DFT results

At the PBE0@PBE level, Ga5AlN6 in P3m1 shows a calculated largest gap near E_F of 3.921 eV and a calculated energy separation between the highest filled and lowest empty states of 3.921 eV. At the PBE level, a Bi-for-Ir substitution in iridium oxide in P4₂/mnm, #136 (1/8 substitution) shows a near-Fermi-level density of states (DOS, window half-width ≈ 0.4 eV) of 0.499 states/eV per atom. According to PBEsol+D3, a two-dimensional (2D) nanosheet of rhombohedral bismuth triselenide (2 layers) has a cleaving energy of 0.47 J/m². At the HSE06 level, the rock salt gallium(III) nitride (001) surface (10.7 Å film) shows an EA of 4.41 eV. Experiment gives GaN (P63mc) an electron affinity of 4.1 eV.